- AuCuSn (Imm2): r2SCAN enthalpy of formation 0.00 eV/atom
- Li7AgO4 (P-43m): MACE-MPA-0 (machine-learned potential) enthalpy of formation -1.59 eV/atom
- trigonal W2Mo4C5Si (#156): HSE06 (remark: doubtful: it includes the strain energy of another functional's geometry) enthalpy of formation -0.12 eV/atom
- rhombohedral GaIn4As3Sb2 (#160): PBEsol enthalpy of formation -0.14 eV/atom